{"formula": "zirconium titanium tin sulfide ZrTiSnS6", "sg": "P3m1", "case": "keeping the ZrTiSnSe6 lattice", "xc": "HLE17", "computed bandgap energy [eV]": 0.6}